r²SCAN run on IrCaSi3 in No. 107 finished: ΔE_f = -0.66 eV/atom
r²SCAN run on PbTiB2O6 in No. 148 finished: ΔE_f = -2.58 eV/atom
HSE06+D3 run on Pb3P4O13 in No. 2 finished: ΔE_f = -2.09 eV/atom
r²SCAN run on SrN2O6 in No. 205 finished: ΔE_f = -1.17 eV/atom [experiment: formation enthalpy -988.72 kJ/mol (298.15 K)]
r2SCAN+rVV10 run on Ba3Si4P6 in No. 11 finished: ΔE_f = -0.83 eV/atom
r2SCAN+rVV10 run on SnHgAg2Te3S in No. 8 finished: ΔE_f = -0.17 eV/atom
r²SCAN run on Zr2Y3Sb3 in No. 123 finished: ΔE_f = -1.02 eV/atom
r²SCAN run on Bi2ZnZr6 in No. 189 finished: ΔE_f = -0.41 eV/atom
r²SCAN run on BeMo2B in No. 38 finished: ΔE_f = -0.44 eV/atom
r²SCAN run on Ti2Sr2BaO7 in No. 139 finished: ΔE_f = -3.37 eV/atom
r²SCAN run on Fe3Zr2Si in No. 194 finished: ΔE_f = -0.46 eV/atom
r2SCAN+rVV10 run on ordered Mg0.2Cd0.8Se in No. 82 finished: ΔE_f = -0.87 eV/atom
r²SCAN run on Ga4Au3Sr in No. 123 finished: ΔE_f = -0.48 eV/atom
r²SCAN run on Au4Ta in No. 87 finished: ΔE_f = 0.02 eV/atom
r²SCAN run on Dy2O2CN2 in No. 164 finished: ΔE_f = -2.43 eV/atom
PBEsol run on Mg3Ge9B36C in No. 160 finished: ΔE_f = -0.07 eV/atom